DFT results

1. CeBiO6I [Pca21]: r2SCAN, of the electrons alone, at long wavelengths birefringence 0.098, refractive index 2.459
2. Li3HSe [Pm-3m]: DFT (r2SCAN) net magnetic moment 0.00 μB per atom
3. ScGeH [Cmcm]: DFT (r2SCAN) logarithmic mean energy of the phonons that couple in r2SCAN 25.2 meV, London penetration depth without defects in r2SCAN 65 nm, coherence length without defects in r2SCAN 1105 nm, product of λ and the phonons' mean square energy in r2SCAN 938 meV²
4. Ni2TlS3 [R-3m]: r2SCAN+rVV10 lowest optical vibration at Γ 46 cm⁻¹, highest vibration at Γ, with the longitudinal shift 381 cm⁻¹
5. Cd2SrSb2 [P-3m1]: r2SCAN+rVV10 static dielectric constant 20.3
6. IrLaGe3 [I4mm]: DFT (r2SCAN) resistivity at 300 K of a square wire 8 nm wide in r2SCAN 37.2 μΩ cm
7. AlGaCu [F-43m], wavelength: 350, thickness: 10: r2SCAN, for the best-conducting or the mean polarisation (remark: above a zero of ε1 at 1.96 eV that is too damped to count) energy of the lowest plasmon for the best-conducting or the mean polarisation 15.08 eV
8. Rb2C2O4 [Pbam]: hybrid DFT (HSE06) theoretical least direct gap 4.75 eV, density 3.25 g/cm³
9. SnPbLa6 [Fm-3m]: DFT (r2SCAN) density 7.39 g/cm³, energy above competing phases 7 meV/atom, cohesive energy 4.23 eV/atom, states at Fermi level 1.27 per eV per atom
10. LaB5O9 [P21/c]: DFT (r2SCAN) electronic permittivity 2.99, lowest optical vibration at Γ 71 cm⁻¹, highest vibration at Γ, with the longitudinal shift 1489 cm⁻¹
11. AgO2 [Pnnm]: DFT (r2SCAN) formation energy 0.02 eV per atom
12. LuPb2SbO6 [P21/c]: DFT (r2SCAN) density 9.57 g/cm³, energy above competing phases 23 meV/atom, cohesive energy 5.01 eV/atom